Calculated properties

| Formula | Symmetry | Functional | Remark | ΔHf [eV per atom] |
|---|---|---|---|---|
| trigonal Cs4Au6S5 | #157 | DFT (PBEsol) | - | -0.64 |
| monoclinic Y2AlN3 | #12 | r2SCAN meta-GGA | - | -1.48 |
| trigonal Mg6Se5Te | #156 | DFT (PBE) | - | -1.18 |
| rhombohedral Li4AuF5 | #166 | PET-MAD-S 1.6 (machine-learned potential) | - | -2.64 |
| tetragonal SrGeCl4 | #129 | rev-vdW-DF2 | - | -1.73 |
| trigonal GaAl2P3 | #156 | DFT (PBEsol) | - | -0.52 |
| monoclinic ZrTi6N7 | #12 | optB88-vdW | doubtful: it includes the strain energy of another functional's geometry | -1.98 |
| hexagonal Zr2VN3 | #187 | DFT (PBE) | - | -1.16 |